First-principles data

crystal, case, theory, remark, result
clean Ru(0001), "reaction Ru(EtCp)2 → C14H17Ru* + H* (by C-H scission; Ru(EtCp)2 = bis(ethylcyclopentadienyl)ruthenium) at a full inhibitor layer of hexafluoroacetylacetone (enol) (bound by Hhfac → C5HO2F6* + ½ H2; 2.5 per nm²), less one molecule per cell,, cell footprint 1.57 nm²", r2SCAN+rVV10, -, Bader partial charge on the reacting C atom in the transition-state structure -0.36 e; Bader partial charge on the reacting H atom in the transition-state structure 0.03 e
a-Al₂O₃ with an OH site density of 7.2 sites/nm², "reaction [CH3O3S]* + MoO2Cl2 → Cl* + [CH3O3S]MoO2Cl at a full inhibitor layer of methanesulfonic acid (bound by MeSO3H + OH* → CH3SO3* + H2O; 3.6 per nm²), less one molecule per cell,, cell footprint 1.11 nm²", ωB97M-V//r2SCAN+rVV10, not checked against measurements; one patch of a glass that a learned potential made; the slab has a lower form, "E_TS − E(separated reactants) 0.51 eV; ΔE‡ (from the adsorbed state) 1.74 eV; energy change of reaction from isolated reactants to adsorbed products -0.97 eV; overall reaction energy, separated reactants to separated products 0.68 eV"
splitting of RuO₃(OH)* into RuO₃* and OH* on the RuAl(100) surface with aluminum as the outermost layer, -, harmonic transition-state theory on RPBE//rev-vdW-DF2, -, log10 of the forward rate constant in s⁻¹ at 200 °C 10.7; log10 of the forward rate constant in s⁻¹ at 300 °C 11.1; log10 of the forward rate constant in s⁻¹ at 400 °C 11.4; base-10 logarithm of the per-site reverse rate constant in s⁻¹ at 300 °C and unit coverages 11.6
sinoite (Si₂N₂O), "H–H complex (Hᵢ–Hᵢ), most stable geometry for each charge state", hybrid DFT (HSE06), the pair may not be bound; not checked against measurements, "(+2/0) charge transition level above the VBM at -1.5% hydrostatic volume change 1.819 eV; (+2/0) charge transition level above the VBM at +1.5% hydrostatic volume change 1.687 eV; (+2/0) charge transition level above the VBM at -2% biaxial strain in the (001) plane 1.979 eV; (+2/0) charge transition level above the VBM at +2% biaxial strain in the (001) plane 1.663 eV; CTL (+2/0) referenced to the valence band edge at -1% strain, uniaxial loading along [100] 1.764 eV; CTL (+2/0) referenced to the valence band edge at +1% strain, uniaxial loading along [100] 1.723 eV"